Calculated properties

a-In-Ga-O (cation ratio In:Ga = 2:1), Ga atom (neighbours O at 1.80, 1.84, 1.86 and 1.94 Å; nearest metal In at 3.11 Å; 3.66 Å from the defect) at an O vacancy (charge +2; the missing O was bonded to 4 In; nearest metals In at 1.8 Å, In at 2.3 Å, In at 2.5 Å, In at 2.8 Å and Ga at 3.5 Å) by HSE06 ΔSCF on r²SCAN geometries (remark: not checked against measurements; a learned potential made the glass; includes a lasting rearrangement of the glass; without the cell's charged background, about 0.2 eV higher per unit of positive charge) → Ga 2p core-level binding energy shift relative to the Ga average in the defect-free film 0.28 eV
a-In-Ga-O (cation ratio In:Ga = 1:5), Ga atom (neighbours O at 1.86, 1.90, 1.90, 1.91 and 2.05 Å; nearest metal Ga at 2.67 Å; 2.1 Å from the defect) at an O vacancy (charge +2; the missing O was bonded to 3 Ga; nearest metals Ga at 2.1 Å, Ga at 2.5 Å, Ga at 2.8 Å, Ga at 3.1 Å and Ga at 3.2 Å) by LAK ΔSCF on r²SCAN geometries (remark: not checked against measurements; a learned potential made the glass; without the cell's charged background, about 0.2 eV higher per unit of positive charge) → Ga 2p core-level binding energy shift relative to the Ga average in the defect-free film -0.03 eV
a-Ga-Zn-O (cation ratio Ga:Zn = 5:1), Ga atom (neighbours O at 1.83, 1.84, 1.86 and 1.87 Å; nearest metal Ga at 2.88 Å; 2.1 Å from the defect) at an O vacancy (charge +2; the missing O was bonded to 4 Ga; nearest metals Ga at 2.0 Å, Ga at 2.1 Å, Ga at 2.3 Å, Ga at 2.4 Å and Ga at 3.6 Å) by r²SCAN ΔSCF (remark: not checked against measurements; a learned potential made the glass; without the cell's charged background, about 0.2 eV higher per unit of positive charge) → Ga 2p core-level binding energy shift relative to the Ga average in the defect-free film 0.58 eV
amorphous In-Ga-Zn oxide (In:Ga:Zn = 1:3:6), Ga atom (neighbours O at 1.81, 1.84, 1.86 and 1.90 Å; nearest metal Zn at 3.01 Å), defect-free, quenched sample 7 by LAK ΔSCF on r²SCAN geometries (remark: not checked against measurements; a learned potential made the glass) → Ga 2p core-level binding energy shift relative to the Ga average in the defect-free film 0.05 eV
amorphous Ga-Zn oxide (Ga:Zn = 2:1), Ga atom (neighbours O at 1.83, 1.85 and 1.86 Å; H at 1.59 Å; nearest metal Ga at 2.87 Å; 1.59 Å from the defect) at an O vacancy holding two H (charge +2; as one H on metal and a hydroxyl; the missing O was bonded to 2 Ga and 1 Zn; nearest metals Ga at 1.7 Å, Zn at 2.0 Å, Ga at 2.5 Å, Zn at 2.9 Å and Ga at 3.1 Å) by r²SCAN ΔSCF (remark: not checked against measurements; a learned potential made the glass; includes a lasting rearrangement of the glass; without the cell's charged background, about 0.2 eV higher per unit of positive charge) → Ga 2p core-level binding energy shift relative to the Ga average in the defect-free film -0.08 eV
a-Ga-Zn-O (cation ratio Ga:Zn = 1:1), Ga atom (with a share of the trapped electrons; neighbours O at 1.87, 1.88 and 1.98 Å; nearest metal Ga at 2.54 Å; 2.83 Å from the defect) at interstitial H (charge -1; as a hydroxyl; nearest metals Ga at 2.4 Å, Ga at 2.6 Å, Zn at 2.7 Å, Ga at 2.8 Å and Ga at 2.8 Å) by HSE06 ΔSCF on r²SCAN geometries (remark: not checked against measurements; a learned potential made the glass; metals trap two of the electrons; without the cell's charged background, about 0.2 eV higher per unit of positive charge) → Ga 2p core-level binding energy shift relative to the Ga average in the defect-free film -0.61 eV
amorphous 1:4:1 indium-gallium-zinc oxide, Ga atom (neighbours O at 1.86, 1.88, 1.94 and 2.17 Å; H at 1.64 Å; nearest metal Ga at 3.00 Å; 1.64 Å from the defect) at an O vacancy holding one H (charge -1; as H on metal; the missing O was bonded to 1 In and 2 Ga; nearest metals In at 1.8 Å, Ga at 1.8 Å, Ga at 2.4 Å, Ga at 3.2 Å and Ga at 3.3 Å) by LAK ΔSCF on r²SCAN geometries (remark: not checked against measurements; a learned potential made the glass; metals trap two of the electrons, and in HSE06 such forms are almost never as stable as charge +1; without the cell's charged background, about 0.2 eV higher per unit of positive charge) → Ga 2p core-level binding energy shift relative to the Ga average in the defect-free film -0.50 eV
low-density a-InGaZnO4 model with ρ = 4.75 g·cm⁻³, nearest metal to an H on metal at an O vacancy holding one H (charge -1; with two electrons trapped on metals) by r²SCAN ΔSCF (remark: not checked against measurements; a learned potential made the glass; without the cell's charged background, about 0.2 eV higher per unit of positive charge; most sites may ionize in a larger cell; some sites include a lasting rearrangement of the glass; most sites are probably less stable than at charge +1) → mean Ga 2p core-level binding-energy shift over 17 Ga sites (relative to the Ga mean in the defect-free film) -0.11 eV, minimum Ga 2p core-level shift (CLS) across 17 Ga sites, referenced to the mean Ga binding energy in the defect-free film -0.57 eV, Ga 2p core-level shift (CLS) from the mean Ga 2p BE of the defect-free film, maximum across the 17 sites that are Ga 0.61 eV
β-gallia, substitutional Hg impurity at the Ga site, charge -1, on the Ga site with 6 O at 1.94 to 2.07 Å, atom: Ga with 6 O at 1.90 to 2.06 Å, 3.1 Å from the defect by HSE06 ΔSCF on r²SCAN geometries (remark: such values missed their lab check, which had only other elements) → ΔE_B(Ga 2p) relative to the same site in the perfect lattice -0.53 eV, Ga 2p core-level binding energy shift relative to the average over Ga sites in the perfect crystal -0.57 eV
pseudomorphic Al0.25Ga0.75N on GaN(0001), Ga atom (bonded to 4 N at 1.91 to 1.96 Å; 3.7 Å from the defect's centre; 3.6 Å into the Al0.25Ga0.75N from the interface at the N face (000-1) of GaN) at interstitial H (charge -1; 0.3 Å into the Al0.25Ga0.75N from the interface at the N face (000-1) of GaN) in a stack by HSE06 ΔSCF (remark: atoms' shifts narrowly missed their lab check; one small model of the interface; the alloy is an ordered stand-in; includes this model's interface dipole) → Ga 2p core-level shift relative to the mean binding energy inside defect-free GaN -0.40 eV
Si3N4/Al0.25Ga0.75N (polar faces), Ga atom (bonded to 4 N at 1.92 to 1.95 Å; 2.2 Å from the defect's centre; 6.0 Å into the Al0.25Ga0.75N from the interface at the metal face (0001) of Al0.25Ga0.75N) at interstitial H (charge +1; 3.9 Å into the Al0.25Ga0.75N from the interface at the metal face (0001) of Al0.25Ga0.75N) in a stack by HSE06 ΔSCF (remark: atoms' shifts narrowly missed their lab check; one small model of the interface) → change in the same atom's Ga 2p binding energy on introducing the defect 0.44 eV
amorphous Al2O3 on an amorphous In3GaZn2O8 substrate, Ga atom (bonded to 4 O at 1.78 to 1.92 Å; 2.6 Å from the defect's centre; 0.9 Å into the amorphous In3GaZn2O8 from the interface) at an O vacancy with added H (charge +3; 0.9 Å into the amorphous In3GaZn2O8 from the interface) in a stack by PBEsol ΔSCF on HSE06 geometries (remark: atoms' shifts narrowly missed their lab check; one small model of the interface; includes a wider rearrangement of the stack; atoms move off their sites; the passivant doesn't stay bonded at the defect) → change in the same atom's Ga 2p binding energy on introducing the defect 0.89 eV, initial-state Ga 2p binding energy shift relative to the same atom in the defect-free structure 0.97 eV, final-state component of the Ga 2p CLS vs. the same atom in the defect-free cell -0.08 eV